crystal, space group, case, theory, remark, result
YPd₂Zn, P6₃/mmc, -, WC, -, density of states within about 0.2 eV of the Fermi level 0.464 states/eV per atom
Zr₂S, P6₃/mmc, P = 7.5 GPa, r²SCAN, -, change in volume -5.311 %
Ag₂Ge₃, P6₃/mmc, -, r²SCAN, doubtful: it relaxed to a cell whose proportions differ from the given one's by over 8%; without LO-TO splitting, top optical phonon 214 cm-1
holmium monoselenide, I4/mmm, uniaxial strain ∥ [100]: +2%, WC, -, density of states within about 0.4 eV of the Fermi level 0.511 states/eV per atom; largest spin moment on one atom 4.093 μB
Lu₈O₈H₇F, R3m, P = 15 GPa, r²SCAN, -, hole mass (harmonic mean over directions) 1.267 m_e
KNdO2, R-3m, "+1.5% biaxial strain in the (10-10) plane, other dimensions held", r²SCAN, -, net moment 0.75 μB/atom
AuZnAs, P-43m, -, SCAN+rVV10, doubtful: it includes the strain energy of another functional's geometry, energy relative to the F-43m order 51.89 meV/atom
Cd₄Zn₄Se₇Te, P3m1, -, HSE06, -, calculated band gap 0.76 eV
scheelite-type YVO4, I41/a, -3% uniaxial strain along [001], r²SCAN, doubtful, hole mass (harmonic mean over directions) 2.221 m_e
Al₆NP₄As, P3m1, -, WC, doubtful: it includes the strain energy of another functional's geometry, energy of formation -0.54 eV/atom
B20 PtAl, P2₁3, uniaxial strain ∥ [001]: -2.4%, WC, -, density of states within about 0.2 eV of the Fermi level 0.199 states/eV per atom
CrNiF₆, R3̄, "(0001) biaxial strain, ε = -3%", LDA, -, net moment 0.00 μB/atom
LuBiC₃N₆, R3, -, PBEsol, -, mean electron mass 1.18 m_e
Y₄CoRhPd, P2/m, -, PBEsol, -, elastic Debye temperature 264.2 K
Ba2MnB2O6, C2/m, spins ferromagnetic, SCAN, -, net moment 0.45 μB/atom
InGaF6, R-3, -, r²SCAN, -, elastic constant C33 105.7 GPa; elastic constant C44 56.58 GPa; Poisson's ratio (Hill average) 0.128; longitudinal speed of sound in a polycrystal 4.040 km/s; transverse speed of sound in a polycrystal 2.638 km/s; elastic Debye temperature 366.9 K